Relaxed structures from a DFT study of the reaction O-H* + MgCp2 → O-Mg(C5H5)* + CpH (first ligand exchange) on hydroxylated wurtzite ZnO(10-10), with 3.0 terminal OH, 3.0 bridging OH and 3.0 H2O per nm²

They can include metastable forms and reference structures, such as a clean host or a free molecule. Learned potentials proposed many of the starting structures, and made any amorphous part.

A slab (C5H36MgO80Zn64), relaxed in r2SCAN+rVV10 with the first 88 atoms held:
186
Lattice="12.9027 0 0 0 10.3924 0 0 0 30" pbc="T T F"
H 1.854 4.167 6.003
H 8.318 4.17 6.008
H 1.847 9.373 6
H 8.319 9.37 6.008
H 6.069 4.037 6.57
H 12.515 4.037 6.569
H 6.075 9.238 6.571
H 12.517 9.236 6.568
O 1.286 4.003 6.761
O 5.088 4.026 6.765
O 7.744 4.007 6.762
O 11.533 4.026 6.764
O 1.282 9.206 6.76
O 5.092 9.226 6.764
O 7.747 9.205 6.763
O 11.533 9.224 6.76
H 4.942 3.122 7.176
H 11.389 3.121 7.174
H 4.946 8.321 7.171
H 11.388 8.32 7.169
H 1.544 2.453 7.562
H 7.999 2.456 7.565
H 1.546 7.647 7.561
H 8.002 7.651 7.565
O 4.84 1.925 8.349
O 11.291 1.925 8.347
Zn 1.596 5.087 8.326
Zn 8.048 5.091 8.327
O 4.841 7.121 8.347
O 11.292 7.121 8.347
Zn 1.595 10.286 8.326
Zn 8.048 10.287 8.33
Zn 4.858 0.016 8.387
Zn 11.307 0.016 8.384
O 1.598 1.899 8.387
O 8.049 1.902 8.389
Zn 4.857 5.212 8.388
Zn 11.308 5.212 8.388
O 1.599 7.095 8.386
O 8.051 7.097 8.39
Zn 3.285 2.573 9.286
Zn 6.37 2.577 9.334
Zn 9.738 2.574 9.289
Zn 12.822 2.575 9.333
O 3.223 4.545 9.29
O 9.675 4.546 9.292
Zn 3.287 7.769 9.285
Zn 6.372 7.772 9.333
Zn 9.739 7.77 9.288
Zn 12.823 7.772 9.332
O 3.223 9.742 9.289
O 9.676 9.742 9.292
O 0.008 4.541 9.365
O 6.46 4.542 9.366
O 0.007 9.737 9.365
O 6.46 9.737 9.367
O 3.217 1.942 11.145
O 9.669 1.943 11.146
O 3.217 7.139 11.144
O 9.669 7.139 11.147
O 0 1.941 11.18
O 6.451 1.942 11.181
Zn 0.002 5.164 11.217
Zn 3.221 5.161 11.169
Zn 6.453 5.164 11.218
Zn 9.673 5.161 11.171
O 0 7.138 11.18
O 6.451 7.138 11.181
Zn 0.001 10.359 11.217
Zn 3.221 10.357 11.169
Zn 6.452 10.36 11.218
Zn 9.673 10.357 11.171
Zn 1.617 2.58 12.08
Zn 4.825 2.575 12.082
Zn 8.068 2.58 12.08
Zn 11.278 2.576 12.082
O 1.624 4.546 12.136
O 4.824 4.545 12.131
O 8.075 4.546 12.136
O 11.277 4.545 12.132
Zn 1.617 7.776 12.079
Zn 4.826 7.771 12.081
Zn 8.068 7.777 12.08
Zn 11.279 7.772 12.082
O 1.623 9.742 12.136
O 4.824 9.74 12.131
O 8.075 9.743 12.136
O 11.276 9.74 12.132
O 1.62 7.149 13.938
O 11.305 7.161 13.945
Zn 1.621 0.007 13.982
O 1.586 1.976 13.959
O 4.833 1.952 13.956
O 8.042 1.961 13.953
O 11.296 1.966 13.959
Zn 1.583 5.18 14.004
Zn 4.825 5.184 13.984
Zn 8.05 5.19 13.986
Zn 11.303 5.193 13.978
O 4.863 7.156 13.966
O 8.06 7.158 13.962
Zn 4.844 10.37 13.989
Zn 8.044 10.384 13.985
Zn 11.298 10.387 13.979
Zn 3.213 2.579 14.884
Zn 6.438 2.573 14.915
Zn 9.665 2.578 14.868
Zn 12.893 2.598 14.93
O 3.208 4.552 14.904
O 6.444 4.553 14.92
O 9.677 4.552 14.883
Zn 0.021 7.792 14.88
Zn 3.226 7.775 14.879
Zn 9.688 7.789 14.866
O 3.223 9.75 14.905
O 6.453 9.734 14.934
O 0.013 9.774 14.914
O 9.667 9.758 14.88
O 12.878 4.572 14.982
Zn 6.464 7.757 14.95
Zn 9.727 0.017 16.713
O 3.188 1.949 16.729
O 9.662 1.987 16.727
Zn 9.736 5.187 16.702
O 0.042 7.153 16.718
O 3.238 7.152 16.724
O 9.758 7.15 16.711
Zn 12.862 0.052 16.758
O 6.428 1.927 16.781
O 12.87 2.031 16.825
Zn 3.267 5.186 16.753
Zn 6.354 5.174 16.78
Zn 6.394 10.343 16.8
Zn 3.303 10.375 16.757
Zn 12.779 5.206 16.857
O 6.512 7.143 16.851
O 8.052 4.46 17.629
Zn 4.804 2.613 17.692
O 1.584 4.527 17.709
O 4.81 4.523 17.723
Zn 4.835 7.805 17.719
Zn 11.355 7.891 17.654
O 8.092 9.649 17.693
O 1.61 9.711 17.682
O 4.834 9.715 17.739
O 11.288 9.805 17.65
Zn 1.618 2.529 17.789
Zn 8.049 2.464 17.754
Zn 11.236 2.664 17.759
Zn 8.184 7.644 17.782
Zn 1.621 7.693 17.752
O 11.189 4.616 17.886
H 8.157 4.992 18.458
H 1.669 5.118 18.518
H 8.134 10.23 18.506
H 1.662 10.254 18.512
H 11.164 0.483 18.784
H 4.736 0.527 18.914
H 4.704 5.714 18.921
O 8.767 6.433 19.233
O 8.314 1.337 19.296
O 1.938 1.423 19.331
O 4.59 1.432 19.318
O 11.022 1.361 19.282
O 1.919 6.597 19.306
O 4.574 6.617 19.334
O 11.73 7.175 19.408
H 3.607 1.445 19.515
H 10.056 1.357 19.508
H 3.598 6.64 19.546
Mg 10.671 5.547 19.681
H 1.189 6.696 19.928
H 7.695 1.46 20.021
H 1.4 1.59 20.109
H 8.322 6.524 20.082
H 11.619 7.834 20.099
H 12.139 3.067 20.714
H 9.454 2.983 20.795
C 10.077 3.794 21.143
C 11.499 3.839 21.114
C 11.91 5.032 21.744
C 9.626 4.961 21.808
H 0.03 5.356 21.878
H 8.596 5.199 22.036
C 10.755 5.727 22.171
H 10.741 6.67 22.698

A slab (C5H36MgO80Zn64), relaxed in r2SCAN+rVV10 with the first 88 atoms held:
186
Lattice="12.9027 0 0 0 10.3924 0 0 0 30" pbc="T T F"
H 1.854 4.167 6.003
H 8.318 4.17 6.008
H 1.847 9.373 6
H 8.319 9.37 6.008
H 6.069 4.037 6.57
H 12.515 4.037 6.569
H 6.075 9.238 6.571
H 12.517 9.236 6.568
O 1.286 4.003 6.761
O 5.088 4.026 6.765
O 7.744 4.007 6.762
O 11.533 4.026 6.764
O 1.282 9.206 6.76
O 5.092 9.226 6.764
O 7.747 9.205 6.763
O 11.533 9.224 6.76
H 4.942 3.122 7.176
H 11.389 3.121 7.174
H 4.946 8.321 7.171
H 11.388 8.32 7.169
H 1.544 2.453 7.562
H 7.999 2.456 7.565
H 1.546 7.647 7.561
H 8.002 7.651 7.565
O 4.84 1.925 8.349
O 11.291 1.925 8.347
Zn 1.596 5.087 8.326
Zn 8.048 5.091 8.327
O 4.841 7.121 8.347
O 11.292 7.121 8.347
Zn 1.595 10.286 8.326
Zn 8.048 10.287 8.33
Zn 4.858 0.016 8.387
Zn 11.307 0.016 8.384
O 1.598 1.899 8.387
O 8.049 1.902 8.389
Zn 4.857 5.212 8.388
Zn 11.308 5.212 8.388
O 1.599 7.095 8.386
O 8.051 7.097 8.39
Zn 3.285 2.573 9.286
Zn 6.37 2.577 9.334
Zn 9.738 2.574 9.289
Zn 12.822 2.575 9.333
O 3.223 4.545 9.29
O 9.675 4.546 9.292
Zn 3.287 7.769 9.285
Zn 6.372 7.772 9.333
Zn 9.739 7.77 9.288
Zn 12.823 7.772 9.332
O 3.223 9.742 9.289
O 9.676 9.742 9.292
O 0.008 4.541 9.365
O 6.46 4.542 9.366
O 0.007 9.737 9.365
O 6.46 9.737 9.367
O 3.217 1.942 11.145
O 9.669 1.943 11.146
O 3.217 7.139 11.144
O 9.669 7.139 11.147
O 0 1.941 11.18
O 6.451 1.942 11.181
Zn 0.002 5.164 11.217
Zn 3.221 5.161 11.169
Zn 6.453 5.164 11.218
Zn 9.673 5.161 11.171
O 0 7.138 11.18
O 6.451 7.138 11.181
Zn 0.001 10.359 11.217
Zn 3.221 10.357 11.169
Zn 6.452 10.36 11.218
Zn 9.673 10.357 11.171
Zn 1.617 2.58 12.08
Zn 4.825 2.575 12.082
Zn 8.068 2.58 12.08
Zn 11.278 2.576 12.082
O 1.624 4.546 12.136
O 4.824 4.545 12.131
O 8.075 4.546 12.136
O 11.277 4.545 12.132
Zn 1.617 7.776 12.079
Zn 4.826 7.771 12.081
Zn 8.068 7.777 12.08
Zn 11.279 7.772 12.082
O 1.623 9.742 12.136
O 4.824 9.74 12.131
O 8.075 9.743 12.136
O 11.276 9.74 12.132
O 1.622 7.149 13.939
O 11.313 7.156 13.946
Zn 1.623 0.009 13.98
O 1.585 1.98 13.96
O 4.83 1.955 13.956
O 8.04 1.96 13.951
O 11.296 1.966 13.959
Zn 1.578 5.183 14.006
Zn 4.82 5.183 13.985
Zn 8.049 5.188 13.986
Zn 11.304 5.189 13.982
O 4.864 7.155 13.966
O 8.066 7.155 13.96
Zn 4.846 10.372 13.987
Zn 8.045 10.383 13.983
Zn 11.298 10.385 13.979
Zn 3.212 2.587 14.881
Zn 6.439 2.572 14.914
Zn 9.663 2.574 14.869
Zn 12.89 2.603 14.931
O 9.676 4.547 14.881
O 3.202 4.559 14.916
O 6.441 4.552 14.918
Zn 0.023 7.788 14.89
Zn 3.228 7.777 14.875
Zn 6.47 7.757 14.943
Zn 9.694 7.782 14.869
O 6.453 9.734 14.931
O 0.016 9.769 14.904
O 3.224 9.752 14.904
O 9.667 9.75 14.869
O 12.88 4.578 14.998
Zn 3.315 0 16.748
Zn 9.72 -0.001 16.706
Zn 12.856 0.048 16.745
O 3.188 1.966 16.73
O 9.649 1.967 16.721
Zn 9.733 5.176 16.705
O 9.769 7.14 16.711
O 0.074 7.157 16.735
O 3.246 7.156 16.726
O 6.425 1.928 16.778
O 12.869 2.026 16.821
Zn 3.263 5.193 16.764
Zn 6.355 5.17 16.776
O 6.523 7.138 16.84
Zn 6.402 10.345 16.797
Zn 12.751 5.216 16.876
O 8.045 4.452 17.634
O 11.288 9.783 17.621
Zn 4.808 2.616 17.694
O 1.577 4.541 17.75
O 4.808 4.526 17.724
Zn 1.651 7.743 17.737
Zn 4.858 7.814 17.704
Zn 11.357 7.875 17.689
O 8.088 9.637 17.688
O 1.617 9.75 17.674
O 4.837 9.722 17.734
Zn 1.609 2.519 17.782
Zn 8.048 2.457 17.76
Zn 11.223 2.63 17.762
Zn 8.194 7.637 17.779
O 11.175 4.571 17.876
H 8.147 4.983 18.463
H 8.132 10.222 18.502
H 1.667 10.295 18.504
H 1.63 5.029 18.6
H 11.163 0.433 18.775
H 4.737 0.53 18.915
H 4.725 5.716 18.904
O 8.767 6.426 19.231
O 8.296 1.308 19.286
O 11.023 1.314 19.269
O 1.939 1.435 19.337
O 4.592 1.436 19.32
O 4.593 6.622 19.312
O 1.924 6.771 19.386
O 11.691 7.105 19.408
H 10.064 1.309 19.513
H 3.611 1.45 19.521
H 3.605 6.665 19.477
H 12.636 6.968 19.54
Mg 10.629 5.508 19.701
H 7.678 1.425 20.012
H 1.383 1.584 20.106
H 8.342 6.55 20.086
H 1.689 7.186 20.221
H 12.107 3 20.69
H 9.422 2.91 20.766
C 10.043 3.72 21.118
C 11.464 3.768 21.093
C 11.87 4.957 21.737
C 9.588 4.879 21.797
H 12.891 5.286 21.872
H 8.556 5.114 22.022
C 10.714 5.643 22.171
H 10.697 6.594 22.682

A slab (C5H36MgO80Zn64), relaxed in r2SCAN+rVV10 with the first 88 atoms held:
186
Lattice="12.9027 0 0 0 10.3924 0 0 0 30" pbc="T T F"
H 1.854 4.167 6.003
H 8.318 4.17 6.008
H 1.847 9.373 6
H 8.319 9.37 6.008
H 6.069 4.037 6.57
H 12.515 4.037 6.569
H 6.075 9.238 6.571
H 12.517 9.236 6.568
O 1.286 4.003 6.761
O 5.088 4.026 6.765
O 7.744 4.007 6.762
O 11.533 4.026 6.764
O 1.282 9.206 6.76
O 5.092 9.226 6.764
O 7.747 9.205 6.763
O 11.533 9.224 6.76
H 4.942 3.122 7.176
H 11.389 3.121 7.174
H 4.946 8.321 7.171
H 11.388 8.32 7.169
H 1.544 2.453 7.562
H 7.999 2.456 7.565
H 1.546 7.647 7.561
H 8.002 7.651 7.565
O 4.84 1.925 8.349
O 11.291 1.925 8.347
Zn 1.596 5.087 8.326
Zn 8.048 5.091 8.327
O 4.841 7.121 8.347
O 11.292 7.121 8.347
Zn 1.595 10.286 8.326
Zn 8.048 10.287 8.33
Zn 4.858 0.016 8.387
Zn 11.307 0.016 8.384
O 1.598 1.899 8.387
O 8.049 1.902 8.389
Zn 4.857 5.212 8.388
Zn 11.308 5.212 8.388
O 1.599 7.095 8.386
O 8.051 7.097 8.39
Zn 3.285 2.573 9.286
Zn 6.37 2.577 9.334
Zn 9.738 2.574 9.289
Zn 12.822 2.575 9.333
O 3.223 4.545 9.29
O 9.675 4.546 9.292
Zn 3.287 7.769 9.285
Zn 6.372 7.772 9.333
Zn 9.739 7.77 9.288
Zn 12.823 7.772 9.332
O 3.223 9.742 9.289
O 9.676 9.742 9.292
O 0.008 4.541 9.365
O 6.46 4.542 9.366
O 0.007 9.737 9.365
O 6.46 9.737 9.367
O 3.217 1.942 11.145
O 9.669 1.943 11.146
O 3.217 7.139 11.144
O 9.669 7.139 11.147
O 0 1.941 11.18
O 6.451 1.942 11.181
Zn 0.002 5.164 11.217
Zn 3.221 5.161 11.169
Zn 6.453 5.164 11.218
Zn 9.673 5.161 11.171
O 0 7.138 11.18
O 6.451 7.138 11.181
Zn 0.001 10.359 11.217
Zn 3.221 10.357 11.169
Zn 6.452 10.36 11.218
Zn 9.673 10.357 11.171
Zn 1.617 2.58 12.08
Zn 4.825 2.575 12.082
Zn 8.068 2.58 12.08
Zn 11.278 2.576 12.082
O 1.624 4.546 12.136
O 4.824 4.545 12.131
O 8.075 4.546 12.136
O 11.277 4.545 12.132
Zn 1.617 7.776 12.079
Zn 4.826 7.771 12.081
Zn 8.068 7.777 12.08
Zn 11.279 7.772 12.082
O 1.623 9.742 12.136
O 4.824 9.74 12.131
O 8.075 9.743 12.136
O 11.276 9.74 12.132
O 1.596 1.974 13.949
O 1.618 7.152 13.94
O 11.292 7.159 13.945
Zn 1.622 0.007 13.977
O 4.836 1.952 13.953
O 8.06 1.96 13.962
O 11.282 1.964 13.959
Zn 1.585 5.185 14
Zn 4.829 5.185 13.981
Zn 8.057 5.187 13.987
Zn 11.285 5.191 13.978
O 4.863 7.157 13.965
O 8.067 7.157 13.965
Zn 4.849 10.371 13.988
Zn 8.053 10.38 13.993
Zn 11.283 10.384 13.982
Zn 3.217 2.581 14.876
Zn 6.448 2.575 14.906
Zn 9.67 2.552 14.925
Zn 12.893 2.611 14.888
O 9.674 4.53 14.893
O 3.211 4.553 14.901
O 6.445 4.555 14.916
Zn 0.009 7.781 14.876
Zn 3.228 7.78 14.87
Zn 6.467 7.757 14.948
Zn 9.685 7.799 14.884
O 6.453 9.733 14.932
O 0.011 9.76 14.893
O 3.221 9.754 14.905
O 9.669 9.77 14.918
O 12.875 4.584 14.967
Zn 12.848 0.054 16.715
O 3.186 1.951 16.728
Zn 3.278 5.197 16.743
Zn 9.725 5.178 16.707
O 9.755 7.142 16.722
O 0.027 7.156 16.722
O 3.242 7.163 16.719
Zn 3.3 10.378 16.75
O 6.426 1.933 16.762
O 9.691 1.975 16.809
O 12.9 2.026 16.755
Zn 6.356 5.168 16.777
Zn 12.761 5.207 16.843
O 6.503 7.137 16.844
Zn 6.408 10.349 16.803
Zn 9.722 10.388 16.785
O 8.044 4.444 17.634
Zn 1.614 2.566 17.737
Zn 4.815 2.613 17.671
O 4.807 4.523 17.726
O 1.584 4.558 17.688
Zn 1.617 7.68 17.729
Zn 4.842 7.813 17.713
Zn 11.346 7.869 17.692
O 8.078 9.644 17.702
O 1.603 9.714 17.686
O 4.829 9.726 17.739
O 11.315 9.787 17.671
Zn 8.043 2.456 17.806
Zn 11.281 2.645 17.782
Zn 8.172 7.662 17.783
O 11.189 4.598 17.875
H 8.137 4.989 18.457
H 1.664 5.145 18.502
H 8.057 10.281 18.518
H 1.614 10.17 18.55
H 11.506 0.455 18.8
H 4.687 0.497 18.869
H 4.7 5.719 18.917
O 8.724 6.431 19.219
O 8.067 1.224 19.254
O 11.701 1.338 19.275
O 4.518 1.402 19.29
O 1.908 6.609 19.303
O 4.57 6.623 19.329
H 12.673 1.344 19.419
O 1.668 1.554 19.388
O 11.681 7.11 19.444
H 3.547 1.412 19.461
H 3.595 6.648 19.542
Mg 10.587 5.483 19.667
H 7.411 1.348 19.945
H 1.171 6.706 19.917
H 8.273 6.51 20.065
H 11.543 7.766 20.133
H 1.63 2.038 20.219
H 9.82 2.546 20.398
H 12.352 3.316 20.901
C 10.125 3.466 20.875
C 11.459 3.866 21.161
H 8.181 4.394 21.428
C 9.263 4.432 21.444
C 11.411 5.072 21.894
C 10.053 5.428 22.064
H 12.262 5.628 22.261
H 9.687 6.293 22.6

A slab (C5H36MgO80Zn64), relaxed in r2SCAN+rVV10 with the first 88 atoms held:
186
Lattice="12.9027 0 0 0 10.3924 0 0 0 30" pbc="T T F"
H 1.854 4.167 6.003
H 8.318 4.17 6.008
H 1.847 9.373 6
H 8.319 9.37 6.009
H 6.069 4.037 6.57
H 12.515 4.037 6.569
H 6.075 9.238 6.571
H 12.516 9.236 6.568
O 1.286 4.004 6.761
O 5.088 4.026 6.765
O 7.744 4.007 6.762
O 11.533 4.026 6.764
O 1.282 9.206 6.76
O 5.092 9.226 6.764
O 7.748 9.205 6.763
O 11.533 9.224 6.76
H 4.942 3.122 7.176
H 11.389 3.121 7.174
H 4.946 8.321 7.171
H 11.388 8.32 7.169
H 1.544 2.453 7.562
H 7.999 2.456 7.565
H 1.546 7.647 7.561
H 8.002 7.651 7.565
O 4.84 1.925 8.349
O 11.291 1.925 8.347
Zn 1.596 5.087 8.326
Zn 8.048 5.091 8.327
O 4.842 7.121 8.347
O 11.292 7.121 8.347
Zn 1.596 10.286 8.326
Zn 8.048 10.287 8.33
Zn 4.858 0.016 8.388
Zn 11.308 0.016 8.384
O 1.598 1.9 8.387
O 8.049 1.902 8.39
Zn 4.858 5.212 8.388
Zn 11.308 5.212 8.388
O 1.599 7.095 8.386
O 8.051 7.097 8.39
Zn 3.285 2.573 9.286
Zn 6.37 2.577 9.334
Zn 9.738 2.574 9.288
Zn 12.822 2.575 9.333
O 3.223 4.545 9.29
O 9.675 4.546 9.292
Zn 3.287 7.769 9.285
Zn 6.372 7.772 9.333
Zn 9.739 7.77 9.288
Zn 12.823 7.772 9.332
O 3.223 9.742 9.289
O 9.676 9.742 9.292
O 0.008 4.541 9.365
O 6.46 4.542 9.366
O 0.007 9.737 9.365
O 6.46 9.737 9.367
O 3.217 1.942 11.145
O 9.669 1.943 11.146
O 3.217 7.139 11.144
O 9.669 7.139 11.147
O 0 1.941 11.18
O 6.451 1.942 11.182
Zn 0.002 5.164 11.217
Zn 3.221 5.161 11.169
Zn 6.453 5.164 11.218
Zn 9.673 5.161 11.171
O 0 7.138 11.18
O 6.451 7.138 11.181
Zn 0.001 10.359 11.217
Zn 3.221 10.357 11.169
Zn 6.452 10.36 11.218
Zn 9.673 10.357 11.171
Zn 1.617 2.58 12.08
Zn 4.825 2.576 12.082
Zn 8.068 2.58 12.08
Zn 11.278 2.576 12.082
O 1.624 4.546 12.136
O 4.824 4.545 12.131
O 8.075 4.546 12.136
O 11.277 4.545 12.132
Zn 1.617 7.776 12.079
Zn 4.826 7.771 12.081
Zn 8.068 7.777 12.08
Zn 11.279 7.772 12.082
O 1.624 9.742 12.136
O 4.824 9.74 12.131
O 8.075 9.743 12.136
O 11.276 9.74 12.132
O 8.049 7.157 13.949
O 1.602 1.963 13.952
O 4.842 1.961 13.957
O 8.048 1.963 13.952
O 11.292 1.958 13.955
Zn 1.615 5.191 13.989
Zn 4.842 5.178 13.99
Zn 8.054 5.188 13.992
Zn 11.287 5.183 13.982
O 1.604 7.16 13.954
O 4.843 7.151 13.955
O 11.289 7.155 13.953
Zn 1.613 10.387 13.988
Zn 4.842 10.381 13.984
Zn 8.058 10.387 13.989
Zn 11.29 10.379 13.984
Zn 3.22 2.591 14.878
Zn 6.449 2.582 14.921
Zn 9.666 2.581 14.877
Zn 12.9 2.575 14.908
O 0.002 4.553 14.915
O 3.22 4.563 14.918
O 6.453 4.558 14.937
O 9.672 4.553 14.903
Zn 3.227 7.773 14.885
Zn 6.448 7.773 14.917
Zn 9.663 7.779 14.875
Zn 12.898 7.781 14.895
O 3.222 9.745 14.901
O 0.004 9.756 14.926
O 6.454 9.752 14.924
O 9.672 9.751 14.905
O 3.209 1.95 16.719
O 9.661 1.959 16.725
Zn 9.743 5.186 16.748
O 3.216 7.161 16.743
O 9.664 7.151 16.721
Zn 3.308 10.379 16.745
O 6.453 1.953 16.791
O 12.894 1.968 16.789
Zn 3.322 5.199 16.773
Zn 6.374 5.192 16.807
Zn 12.823 5.179 16.763
O 6.456 7.162 16.787
O 12.885 7.15 16.769
Zn 6.388 10.372 16.786
Zn 9.748 10.387 16.752
Zn 12.832 10.389 16.783
Zn 1.623 2.493 17.748
Zn 4.819 2.621 17.696
Zn 11.262 2.631 17.702
O 1.611 4.514 17.69
O 4.833 4.521 17.736
O 8.072 4.513 17.699
O 11.284 4.542 17.733
Zn 1.611 7.703 17.692
Zn 11.26 7.832 17.682
O 1.619 9.712 17.688
O 4.834 9.737 17.731
O 8.075 9.703 17.696
O 11.287 9.737 17.731
Zn 8.069 2.506 17.764
Zn 8.073 7.692 17.768
Zn 4.845 7.818 17.763
H 1.617 5.018 18.53
H 8.136 5.07 18.521
H 1.667 10.252 18.52
H 8.123 10.259 18.519
H 4.728 0.527 18.892
H 11.186 0.545 18.917
H 11.205 5.729 18.881
H 4.728 5.857 19.038
O 1.928 1.437 19.329
O 4.587 1.43 19.315
O 8.389 1.423 19.325
O 11.037 1.448 19.324
O 8.431 6.622 19.33
O 11.091 6.633 19.312
O 1.64 6.743 19.414
O 4.641 6.768 19.388
H 3.606 1.448 19.51
H 10.052 1.457 19.515
H 10.115 6.657 19.534
H 0.786 6.836 19.854
H 1.37 1.621 20.089
H 7.827 1.585 20.087
H 7.83 6.761 20.067
Mg 3.185 7.259 20.545
H 1.577 9.785 21.237
H 4.255 10.029 21.251
C 2.273 9.101 21.702
C 3.688 9.228 21.704
C 1.936 7.934 22.427
C 4.22 8.14 22.437
H 0.936 7.571 22.616
H 5.268 7.953 22.624
C 3.14 7.331 22.874
H 3.217 6.443 23.485

A slab (C5H36MgO80Zn64), relaxed in r2SCAN+rVV10 with the first 88 atoms held:
186
Lattice="12.9027 0 0 0 10.3924 0 0 0 30" pbc="T T F"
H 1.854 4.167 6.003
H 8.318 4.17 6.008
H 1.847 9.373 6
H 8.319 9.37 6.009
H 6.069 4.037 6.57
H 12.515 4.037 6.569
H 6.075 9.238 6.571
H 12.516 9.236 6.568
O 1.286 4.004 6.761
O 5.088 4.026 6.765
O 7.744 4.007 6.762
O 11.533 4.026 6.764
O 1.282 9.206 6.76
O 5.092 9.226 6.764
O 7.748 9.205 6.763
O 11.533 9.224 6.76
H 4.942 3.122 7.176
H 11.389 3.121 7.174
H 4.946 8.321 7.171
H 11.388 8.32 7.169
H 1.544 2.453 7.562
H 7.999 2.456 7.565
H 1.546 7.647 7.561
H 8.002 7.651 7.565
O 4.84 1.925 8.349
O 11.291 1.925 8.347
Zn 1.596 5.087 8.326
Zn 8.048 5.091 8.327
O 4.842 7.121 8.347
O 11.292 7.121 8.347
Zn 1.596 10.286 8.326
Zn 8.048 10.287 8.33
Zn 4.858 0.016 8.388
Zn 11.308 0.016 8.384
O 1.598 1.9 8.387
O 8.049 1.902 8.39
Zn 4.858 5.212 8.388
Zn 11.308 5.212 8.388
O 1.599 7.095 8.386
O 8.051 7.097 8.39
Zn 3.285 2.573 9.286
Zn 6.37 2.577 9.334
Zn 9.738 2.574 9.288
Zn 12.822 2.575 9.333
O 3.223 4.545 9.29
O 9.675 4.546 9.292
Zn 3.287 7.769 9.285
Zn 6.372 7.772 9.333
Zn 9.739 7.77 9.288
Zn 12.823 7.772 9.332
O 3.223 9.742 9.289
O 9.676 9.742 9.292
O 0.008 4.541 9.365
O 6.46 4.542 9.366
O 0.007 9.737 9.365
O 6.46 9.737 9.367
O 3.217 1.942 11.145
O 9.669 1.943 11.146
O 3.217 7.139 11.144
O 9.669 7.139 11.147
O 0 1.941 11.18
O 6.451 1.942 11.182
Zn 0.002 5.164 11.217
Zn 3.221 5.161 11.169
Zn 6.453 5.164 11.218
Zn 9.673 5.161 11.171
O 0 7.138 11.18
O 6.451 7.138 11.181
Zn 0.001 10.359 11.217
Zn 3.221 10.357 11.169
Zn 6.452 10.36 11.218
Zn 9.673 10.357 11.171
Zn 1.617 2.58 12.08
Zn 4.825 2.576 12.082
Zn 8.068 2.58 12.08
Zn 11.278 2.576 12.082
O 1.624 4.546 12.136
O 4.824 4.545 12.131
O 8.075 4.546 12.136
O 11.277 4.545 12.132
Zn 1.617 7.776 12.079
Zn 4.826 7.771 12.081
Zn 8.068 7.777 12.08
Zn 11.279 7.772 12.082
O 1.624 9.742 12.136
O 4.824 9.74 12.131
O 8.075 9.743 12.136
O 11.276 9.74 12.132
O 1.627 1.965 13.953
O 4.83 1.962 13.957
O 8.072 1.961 13.95
O 11.28 1.96 13.954
Zn 1.631 5.193 13.989
Zn 4.83 5.178 13.99
Zn 8.07 5.191 13.988
Zn 11.279 5.186 13.98
O 1.612 7.161 13.954
O 4.831 7.151 13.957
O 8.051 7.159 13.953
O 11.279 7.157 13.955
Zn 1.616 10.387 13.989
Zn 4.83 10.381 13.983
Zn 8.058 10.385 13.989
Zn 11.275 10.38 13.982
Zn 0.003 2.593 14.862
Zn 3.227 2.583 14.919
Zn 6.456 2.592 14.877
Zn 9.671 2.569 14.915
O 9.675 4.544 14.915
O 0.005 4.569 14.901
O 3.22 4.557 14.943
O 6.458 4.567 14.914
Zn 3.225 7.781 14.9
Zn 6.441 7.761 14.92
Zn 9.66 7.791 14.883
Zn 12.898 7.772 14.888
O 6.447 9.737 14.898
O 12.899 9.745 14.895
O 3.219 9.756 14.923
O 9.666 9.765 14.929
Zn 12.8 0.007 16.734
O 6.479 1.94 16.715
O 0.002 1.97 16.711
Zn 12.828 5.191 16.749
O 9.657 7.155 16.728
Zn 6.372 10.366 16.747
O 3.236 1.954 16.79
O 9.681 1.964 16.793
Zn 3.334 5.207 16.797
Zn 6.393 5.195 16.778
Zn 9.754 5.191 16.756
O 3.202 7.165 16.759
O 6.437 7.164 16.796
O 12.887 7.158 16.768
Zn 3.302 10.376 16.779
Zn 9.726 10.385 16.79
Zn 1.607 2.464 17.739
Zn 4.876 2.614 17.69
Zn 11.305 2.638 17.698
O 1.609 4.495 17.685
O 4.864 4.512 17.718
O 8.082 4.512 17.694
O 11.301 4.551 17.737
Zn 1.603 7.749 17.703
Zn 11.261 7.835 17.679
O 4.838 9.731 17.736
O 8.049 9.701 17.699
O 11.283 9.74 17.731
O 1.589 9.753 17.663
Zn 8.054 2.505 17.761
Zn 8.059 7.69 17.771
Zn 4.817 7.816 17.804
H 8.133 5.066 18.518
H 1.542 10.274 18.506
H 8.001 10.261 18.52
H 1.559 4.887 18.573
H 4.953 0.52 18.894
H 11.377 0.555 18.918
H 11.215 5.735 18.884
H 4.924 5.828 19.005
O 1.259 1.446 19.334
O 5.101 1.425 19.311
O 7.754 1.421 19.325
O 11.53 1.459 19.321
O 8.426 6.62 19.333
O 11.095 6.638 19.315
O 4.648 6.693 19.381
H 6.082 1.438 19.511
H 12.518 1.467 19.506
H 10.118 6.659 19.534
O 1.619 6.974 19.48
H 0.745 6.949 19.883
H 1.788 1.646 20.112
H 8.331 1.579 20.077
H 7.832 6.764 20.075
H 3.511 3.127 20.318
Mg 3.117 6.201 20.453
H 0.959 3.947 20.754
C 3.181 3.887 21.014
C 1.849 4.319 21.246
C 4.031 4.599 21.894
H 5.103 4.487 21.966
C 1.878 5.304 22.26
C 3.229 5.484 22.658
H 1.02 5.815 22.671
H 3.578 6.139 23.443
